DFT results

TiRu [Pm-3m, #221] (on the lattice of RuAl) was studied in DFT (r2SCAN), where its electrical resistivity at 300 K equals 4.0 uOhm cm.
L10 PdZn [P4/mmm] was studied in DFT (r2SCAN), where its electrical resistivity at 300 K equals 4.0 uOhm cm.
inverse perovskite InTi3C was studied in DFT (r2SCAN), where its electrical resistivity at 300 K equals 43.9 uOhm cm.
Nb3Rh [Pm-3n] was studied in DFT (PBEsol), where its electrical resistivity at 300 K equals 48.6 uOhm cm.